Simulation summary

Calculations on a tin-for-arsenic substitution (next to 6 Zr) in ordered Zr0.5Ti0.5As (P-6m2, hexagonal) (sublattice concentration 1/16) with DFT-PBEsol yield an a-axis length of 3.709 angstrom, a cell length c of 12.46 angstrom, an avg. dopant–NN distance (6 neighbors) of 2.857 angstrom and a ΔV/V (per-atom volumes) of 1.306 %.